r2SCAN+rVV10 run on sanmartinite (zinc tungstate), (010) face finished: ionisation energy = 7.44 eV
r2SCAN+U run on triclinic gadolinium copper oxide (Gd3CuO6) (P-1), (1-10) face finished: ionisation energy = 5.90 eV
r2SCAN+D4 run on monoclinic LuSbS3(001) (P21/m) finished: ionisation energy = 5.94 eV
r2SCAN meta-GGA run on antifluorite Rb2Te (Fm-3m), (111) surface finished: ionisation energy = 3.34 eV [experimental value: Rb2Te (phase not stated): ionisation energy 3.7 eV (photoemission threshold)]